First-principles data

Sc4Li3AgSe8 (I-4)
functional: HSE06
energy of mixing from ScAgSe2 and ScLiSe2 in the P-421m structure: -0.045 meV/atom

Rh₅V₃ (Amm2), neutral vacant vanadium site (site 2 of 3), supercell of 32 atoms
functional: r²SCAN+D3(BJ)-ATM
remark: doubtful: the cells may be in different spin or electronic states, so their differences needn't come from the stated change
density of states within about 0.4 eV of the Fermi level: 0.816 states/eV per atom
net spin moment of the cell: 10.19 μB

GaAlIn₂Se₆ (P1)
functional: PBEsol
longitudinal speed of sound in a polycrystal: 3.174 km/s
transverse speed of sound in a polycrystal: 1.797 km/s
elastic Debye temperature: 199.5 K

HfTaB4 (P6/mmm), neutral Ta-on-Hf antisite, 54-atom cell
functional: PBEsol
density of states within about 0.4 eV of the Fermi level: 0.238 states/eV per atom

Ba₂P (Cmce), substitutional Se impurity at the P site, 1 of 8 replaced
functional: PBEsol
density of states within about 0.4 eV of the Fermi level: 0.749 states/eV per atom

TiZrSi (P4/nmm), (100) surface plane, 3.8 Å thick film
functional: r2SCAN
work function: 3.59 eV

Co₄IrNb (F4̄3m), neutral C interstitial, supercell of 24 atoms
functional: HSE12
remark: doubtful: the run may have ended in a false, metastable or unconverged electronic or spin state
density of states within about 0.4 eV of the Fermi level: 0.155 states/eV per atom
spin polarisation near the Fermi level: 15.97 %
net spin moment of the cell: 31.99 μB
largest spin moment on one atom: 2.265 μB

SrFe2OSe2 (Pmmn), S substituting for Se, 1 in 8
functional: PBEsol
remark: not the ground state; doubtful: the moment doesn't fit the electron count, so bands are partly filled on this k-mesh
net spin moment of the cell: 27 μB
largest spin moment on one atom: 2.844 μB